With r²SCAN+rVV10, we obtain for BaHfPb2O6 (F-43m, No. 216) a heat of formation of -2.38 eV per atom. Calculations on ZnSb2Te (R3m, No. 160) with rev-vdW-DF2 yield a heat of formation of -0.12 eV per atom. Calculations on Ca4SeTe3 (Cmmm) with PET-MAD-S 1.6 (machine-learned potential) yield a heat of formation of -2.02 eV per atom. Calculations on CrPt2Cd (P4/mmm) with DFT-HSE06 yield a heat of formation of -0.45 eV per atom. Calculations on Rh5Al3 (Cmmm, No. 65) with PET-MAD-S 1.6 (machine-learned potential) yield a heat of formation of -0.80 eV per atom. Calculations on BaPb3O4 (P-62c, No. 190) with WC yield a heat of formation of -1.53 eV per atom. With rev-vdW-DF2, we obtain for GeSe2 (P-3m1, No. 164) a heat of formation of -0.13 eV per atom. Experimentally, GeSe2 (phase not stated) has a formation enthalpy of -90 kJ/mol (298 K). With DFT-r2SCAN, we obtain for BaPdAgGa (R3m) a heat of formation of -0.49 eV per atom.